First-principles data

[r2SCAN+rVV10] a free-standing (110) film of 4 cation layers cut from rutile (P42/mnm) TiO2, 2×1 cell, with 4 H2O taken up on each face per 38 Å² cell (remark: not checked against measurements; these methods wrongly put other TiO2 phases below rutile): energy with respect to bulk rutile (P42/mnm) and gas-phase H₂O at 0 K = -210.6 meV per cation
[one-shot HSE06 on r2SCAN+rVV10 orbitals and geometries] free-standing rutile (P42/mnm) GeO₂(110) slab with 4 cation layers, 2×1 cell, with 4 H2O taken up on each face per 36 Å² cell (remark: not checked against measurements): energy with respect to bulk rutile (P42/mnm) and gas-phase H₂O at 0 K = -158.4 meV per cation